According to r2SCAN+rVV10, SiF3(ads) on clean Cu(111) (1.14 intact molecules per nm²) has a shortest bond from adsorbate Si to surface Cu of 2.26 Å and a largest Si-F bond length change upon adsorption of 0.024 Å.